With HSE06, we obtain for the complex formed by substitutional fluorine on the oxygen site and substitutional titanium on the zirconium site in monoclinic ZrO₂ (P2₁/c) (charge 0, spin 1/2, on the O site with 3 Zr at a mean 2.09 Å, about C1 symmetry, nucleus: Zr with 7 O at 2.07 to 2.26 Å, 3.41 Å from the atom with the most spin) (remark: not checked against measurements) a CQ(⁹¹Zr) of -20.2 MHz and a η_EFG of 0.09.